Calculated properties

compound	case	theory	average Bader charge of 2 O atoms 2.7 Å from the defect center [e]	atoms-in-molecules (AIM) charge of one oxygen atom 3.1 Å from the defect's center [e]	average Bader charge of 2 O atoms 3.3 Å from the defect center [e]	atoms-in-molecules (AIM) charge of one silicon atom 3.4 Å from the defect's center [e]	average Bader charge of 2 O atoms 3.8 Å from the defect center [e]	atoms-in-molecules (AIM) charge of one silicon atom 3.8 Å from the defect's center [e]
α-quartz SiO2	hydrogen-oxygen pair (H(i)–O(i)), q = -1	r²SCAN	-1.61	-1.62	-1.62	3.23	-1.62	3.22